Simulation summary

With r2SCAN meta-GGA, we obtain for RbZnH₃ (R3m) a formation energy per atom of -0.14 eV per atom.

With r2SCAN+rVV10, we obtain for Ba3GaS4Br (I4/mcm) a formation energy per atom of -2.10 eV per atom.

With r2SCAN meta-GGA, we obtain for NaZrTcH₆ (R3̄m) a formation energy per atom of -0.42 eV per atom.

With rev-vdW-DF2, we obtain for InAlTe₂ (I4/mcm) a formation energy per atom of -0.40 eV per atom.